Simulation summary

Compound  Symmetry  Case  Method  p-type S²σ along the best axis normalized to the polycrystalline value
tetragonal AlLi3P2  P-4m2  temperature: 600, doping: 20  r2SCAN meta-GGA  1.09
CdUO4  R-3m  temperature: 600, doping: 20  r2SCAN meta-GGA  1.07